Computed values

compound, symmetry, case, functional, remark, principal ⁹¹Zr hyperfine value (smallest in size) [MHz], principal ⁹¹Zr hyperfine value (middle in size) [MHz], principal ⁹¹Zr hyperfine value (largest in size) [MHz]
monoclinic ZrO2, P2_1/c, "nearest-neighbor Ta_Zr–Al_Zr pair, charge +1, spin 1/2, about C1 symmetry, nucleus: Zr with 7 O at 2.04 to 2.31 Å, 2.31 Å from the atom with the most spin", HSE06, "a lower, rearranged state exists; the isotropic part is numerically unsure by about 3 MHz; the isotropic part lacks core polarization", 7.95, 8.52, 10.1